Computed values

| formula | space group | method | result |
|---|---|---|---|
| RaCaGe | P4/nmm | r2SCAN | hole effective mass in the ab plane 0.80 m0; effective mass of holes in the c direction 2.6 m0 |
| Sr2TeSe5 | P21212 | r2SCAN+rVV10 | effective mass of holes in the a direction 0.48 m0; b-axis hole mass mh,b 1.1 m0; effective mass of holes in the c direction 1.9 m0 |
| Br8IrPb2 | #2 | r2SCAN+rVV10 | effective mass of holes at 17° to the b-axis 2.1 m0; mh* (12° from a) 4.4 m0; hole effective mass at 21° from the c* axis 6.3 m0 |
| Ag2TeBr6 | R-3 | r2SCAN+rVV10 | hole effective mass in the ab plane 2.3 m0; effective mass of holes in the c direction 3.5 m0 |
| C18H17BrOTi | #2 | r2SCAN+rVV10 | hole eff. mass (12° from [1−11]) 19 m0; hole eff. mass (18° from [110]) 30 m0 |
| AuBaLaSe3 | #11 | r2SCAN+rVV10 | b-axis hole mass mh,b 0.37 m0; effective hole mass along a direction tilted 4° from the normal to the b–c plane 6.6 m0; effective mass of holes at 4° to the c-axis 30 m0 |
| AgSO3 (silver dithionate) | #14 | r2SCAN | effective hole mass along a direction tilted 3° from the normal to the b–c plane 4.7 m0; b-axis hole mass mh,b 5.0 m0; effective mass of holes at 3° to the c-axis 13 m0 |
| NaO5PPu | #15 | r2SCAN | effective mass of holes in the c direction 2.0 m0 |